First-principles data

With PBEsol ΔSCF on r2SCAN+rVV10 geometries, we obtain for an O atom (in C4H10O3P; bonded to P; accepting 2 H bonds from O) of reacted BuPO3H2 (split into C4H10O3P (on Hf) and H (on O)) on a-HfO2 (6.7 OH/nm²) (adsorption density 0.42 nm⁻²) (remark: its lab check passed, but had no case like this; one small patch, and a learned potential made the glass; other products may be lower) an O 1s core-level binding energy (CLBE, from the surface's pre-adsorption vacuum level, aligned to one measured peak) of 535.54 eV and an O 1s chemical shift referenced to the substrate's own O 1s line of 1.03 eV.

With PBEsol ΔSCF on r2SCAN+rVV10 geometries, we obtain for a surface O atom (bonded to 3 Al, and to Sn of the adsorbate; 0.1 Å below the adsorbate-free surface's top heavy atom; one of 2 alike) beside intact adsorbed SnCl4 on clean α-Al2O3(0001) surface (adsorption density 0.73 nm⁻²) (remark: its lab check passed, but had no case like this; partly dissociated, with a bond stretched by over 18%; at best metastable, as a reacted form is lower) an O 1s core-level binding energy (CLBE, from the surface's pre-adsorption vacuum level, aligned to one measured peak) of 536.20 eV and an O 1s chemical shift referenced to the substrate's own O 1s line of 0.74 eV.